| formula | case | functional | effective coordination number around Ce | mean bond length at Ce sites [angstrom] | effective coordination number around Hf | mean bond length at Hf sites [angstrom] | effective coordination number around O | mean bond length at O sites [angstrom] |
|---|---|---|---|---|---|---|---|---|
| P21/c monoclinic phase of HfO<sub>2</sub> with Ce dopants occupying 12.5% of cation sites | epitaxially strained to the (001) plane of the polar phase at 0% biaxial strain, in its own lowest-energy orientation, single Hf<sub>28</sub>Ce<sub>4</sub>O<sub>64</sub> SQS | r2SCAN+rVV10 | 6.7 | 2.250 | 6.7 | 2.131 | 3.4 | 2.142 |